Calculated properties

Compound  System  Method  Remark  Result
hydroxylated β-Ga₂O₃(010) surface with 5.8 terminal and 5.8 bridging OH groups per nm²  surface Ga atom (bonded to 5 O, and to O of the adsorbate; 1.8 Å below the adsorbate-free surface's top heavy atom) beside the adsorbed product of the step O-GaMe2* + O3 → O-GaMe(OOOMe)* (earlier: GaMe3 binds at O-H and loses Me as CH4), at a coverage of 0.73/nm²  PBEsol ΔSCF on r²SCAN+rVV10 geometries  its lab check passed, but had no case like this; the product may have lower forms  Ga 2p3/2 core-level shift with respect to the substrate line -0.18 eV
bare In0.5Ga0.5As(110)  surface Ga atom (bonded to 3 As, and to O of the adsorbate; 0.6 Å below the adsorbate-free surface's top heavy atom) beside intact adsorbed MeOH, coverage 0.69 per nm²  r²SCAN ΔSCF on r²SCAN+rVV10 geometries  its lab check passed, but had no case like this; the alloy is an ordered stand-in  Ga 2p3/2 core-level shift with respect to the substrate line 0.14 eV; Ga 2p3/2 CLS in the initial-state approximation, relative to the substrate peak -0.18 eV; Ga 2p3/2 core-level shift from the substrate line (final-state part only) 0.32 eV
amorphous InGaZnO4 with 6.9 OH per nm²  surface Ga atom (bonded to 3 O, and to N of the adsorbate; 1.0 Å below the adsorbate-free surface's top heavy atom) beside the adsorbed product of the step O-H* + O-Zr(NMe2)3* → (O)2Zr(NMe2)2* + HNMe2 (earlier: Zr(NMe2)4 binds at O-H and loses NMe2 as HNMe2), coverage 0.86 per nm²  PBEsol ΔSCF on r²SCAN+rVV10 geometries  its lab check passed, but had no case like this; one small patch, and a learned potential made the glass; the surface is metastable, as it has a lower form; the product may have lower forms  Ga 2p3/2 core-level shift with respect to the substrate line 0.40 eV
clean (10-10)-oriented GaN surface  surface Ga atom (bonded to 3 N, and to O of the adsorbate; level with the adsorbate-free surface's top heavy atom) beside intact adsorbed O3, at a coverage of 1.01/nm²  HSE06 ΔSCF on r²SCAN+rVV10 geometries  its lab check passed, but had no case like this; at best metastable, as a reacted form is lower  Ga 2p3/2 core-level shift with respect to the substrate line 0.51 eV
Si0.5Ge0.5(100)-(2×1), with one Cl on each dimer atom  Ga atom (in C4H10Ga; bonded to 2 C, and to 2 Cl of the surface) of reacted GaEt3 (split into C4H10ClGa (with Cl from the slab, on Cl) and C2H5 (on Ge)), coverage 0.82 per nm²  PBEsol ΔSCF on r²SCAN+rVV10 geometries  not checked against measurements; one random arrangement of the alloy; other products may be lower  core-electron binding-energy shift, Ga 2p3/2, relative to Ga bonded to 3 C in GaEt3 gas -0.06 eV
bare AlN(10-10)  Ga atom (in C4H10Ga; bonded to 2 C, and to 2 N and Al of the surface) of reacted GaEt3 (split into C4H10Ga (on Al and N) and C2H5 (on Al)), coverage 1.08 per nm²  r²SCAN ΔSCF on r²SCAN+rVV10 geometries  not checked against measurements; other products may be lower  core-electron binding-energy shift, Ga 2p3/2, relative to Ga bonded to 3 C in GaEt3 gas -0.67 eV; initial-state part of the Ga 2p3/2 shift (relative to Ga bonded to 3 C in gaseous GaEt3) 0.65 eV; final-state (screening) part of the Ga 2p3/2 shift (relative to Ga bonded to 3 C in gaseous GaEt3) -1.32 eV
bare Ir(111) slab  Ga atom (in C2H5Ga; bonded to C, and to 3 Ir of the surface) of reacted GaEt3 (split into C2H5Ga (on Ir) and 2 × C2H5 (on Ir)), at a coverage of 0.98/nm²  PBEsol ΔSCF on r²SCAN+rVV10 geometries  not checked against measurements; other products may be lower  ΔBE Ga 2p3/2 + φ (ref. Ga bonded to 3 C in gaseous GaEt3, φ of the adsorbate-free surface) -0.95 eV